First-principles data

1. monoclinic ScBiSe3 (No. 11), (010)-oriented surface, 5.9 Å slab: HSE calculated electronic band gap 1.38 eV
2. TiP2S6 (R3): HSEsol calculated electronic band gap 2.19 eV
3. monoclinic CoPTe (No. 14), (010)-oriented surface, 11.5 Å slab: HSE calculated electronic band gap 0.43 eV
4. orthorhombic LaY2RhPd2Sn3 (No. 38), (010)-oriented surface, 12.9 Å slab: r²SCAN calculated electronic band gap 0.00 eV